Computed values

* monoclinic C7H5IO2 (space group #4), at 1.5 GPa: r2SCAN+rVV10+SOC orientationally averaged effective hole mass (harmonic average) 1.426 m0
* rhombohedral Ag6AsPS6 (space group #146): r2SCAN+D3(BJ) orientationally averaged effective hole mass (harmonic average) 0.515 m0
* Tl2RbAsF6 (space group Fm-3m): DFT (r2SCAN) orientationally averaged effective hole mass (harmonic average) 1.567 m0, median energy of optical transitions 8.024 eV
* trigonal PtNa2C6N6 (space group #162): hybrid DFT (HSE06) (remark: doubtful) orientationally averaged effective hole mass (harmonic average) 3.208 m0
* wolframite-type ScTaO4 (space group P2/c): vdW-DF-C09 orientationally averaged effective hole mass (harmonic average) 3.008 m0
* monoclinic Ga3In2P4As (space group #8): DFT (r2SCAN) orientationally averaged effective hole mass (harmonic average) 0.200 m0
* Sb2SeS2, 2D slab, +1.5% biaxial strain in its plane: DFT (PBEsol) orientationally averaged effective hole mass (harmonic average) 0.724 m0, total energy per atom referenced to zero strain 1.726 meV/atom, mean in-plane 2D stress (positive = tensile) 0.466 N/m
* orthorhombic ordered In0.25Sc0.75N (space group #44), on the lattice of GaSc3N4: DFT (LDA) orientationally averaged effective hole mass (harmonic average) 0.524 m0